| formula | symmetry | system | theory | remark | result |
|---|---|---|---|---|---|
| Zr4PtGa | I422, no. 97 | - | DFT (r2SCAN) | - | calculated band gap 0.00 eV |
| USb2O6 | C2/m, no. 12 | sheet, 2 layers | PET-OMat-S+D3(BJ) (machine-learned potential) | - | cleavage energy 0.67 J/m² |
| RhPd5(101) | P4/mmm, no. 123 | 5.3 Å film | AM05 | - | work function 4.92 eV |
| Sc7CoCl12 | R-3, no. 148 | Zr_Sc (next to 5 Cl and 1 Co), 1 in 14 | vdW-DF2 | - | net spin moment of the cell 0.999 μB; largest spin moment on one atom 0.466 μB |
| Sc2MnS4 | C2/m, no. 12 | As_S (4-fold site), 1 in 16 | OFR2 | doubtful: it includes the strain energy of another functional's geometry | substitution energy 2.63 eV |
| CrMnIrSi | F-43m, no. 216 | - | DFT (LDA) | doubtful: it includes the strain energy of another functional's geometry | formation energy -0.32 eV per atom |
| RhCo7 | P-6m2, no. 187 | - | hybrid DFT (HSE06) | - | density of states within about 0.4 eV of the Fermi level 0.289 states/eV per atom; spin polarisation near the Fermi level -33.93 %; largest spin moment on one atom 2.081 μB |
| Sr2Pd4PAs3 | P-4m2 | neutral Pd-on-As antisite (4-fold site), 40-atom cell | hybrid DFT (HSE06) | - | density of states within about 0.4 eV of the Fermi level 0.423 states/eV per atom |